Calculated properties

Q: What does transition-state theory on RPBE with r2SCAN+rVV10's prefactor give for a single Mo adatom on Cu(111) with Au in a quarter of its top layer (remark: not checked against measurements; the added element's arrangement is assumed; the prefactor is assumed, and may be tenfold off)?
A: The rate constant kex(25 °C) per path for exchange with a surface atom is 0.042 s⁻¹, the rate constant kex(100 °C) per path for exchange with a surface atom is 23 s⁻¹, the rate constant kex(250 °C) per path for exchange with a surface atom is 30000 s⁻¹ and the rate constant kex(400 °C) per path for exchange with a surface atom is 1.6e+06 s⁻¹.

Task: estimate the transition-state theory on r2SCAN+rVV10 result for a single W adatom on one layer of pseudomorphic Pd on W(110) (remark: not checked against measurements; the added element's arrangement is assumed; the prefactor is assumed, and may be tenfold off).
Answer: rate constant kex(25 °C) per path for exchange with a surface atom 3.2e+07 s⁻¹, rate constant kex(100 °C) per path for exchange with a surface atom 3.6e+08 s⁻¹, rate constant kex(250 °C) per path for exchange with a surface atom 5.7e+09 s⁻¹ and rate constant kex(400 °C) per path for exchange with a surface atom 2.6e+10 s⁻¹

Q: What does transition-state theory on RPBE give for a single Cu adatom on one layer of pseudomorphic Cu on Ta(110) (remark: not checked against measurements; the adatom is metastable, as it's lower once it enters or rearranges the surface; the adatom is partly embedded, or the surface buckles under it; the added element's arrangement is assumed; the prefactor is assumed, and may be tenfold off; only a scale, as the barrier is under 3 kT)?
A: The rate constant kex(25 °C) per path for exchange with a surface atom is 2.4e+12 s⁻¹, the rate constant kex(100 °C) per path for exchange with a surface atom is 3.7e+12 s⁻¹, the rate constant kex(250 °C) per path for exchange with a surface atom is 6.4e+12 s⁻¹ and the rate constant kex(400 °C) per path for exchange with a surface atom is 9.3e+12 s⁻¹.

Task: estimate the transition-state theory on RPBE with r2SCAN+rVV10's prefactor result for the Cu monomer on Mo(110) with a quarter of the first-layer atoms replaced by Ge (remark: not checked against measurements; the added element's arrangement is assumed; the prefactor is assumed, and may be tenfold off).
Answer: rate constant kex(25 °C) per path for exchange with a surface atom 0.068 s⁻¹, rate constant kex(100 °C) per path for exchange with a surface atom 33 s⁻¹, rate constant kex(250 °C) per path for exchange with a surface atom 38000 s⁻¹ and rate constant kex(400 °C) per path for exchange with a surface atom 1.9e+06 s⁻¹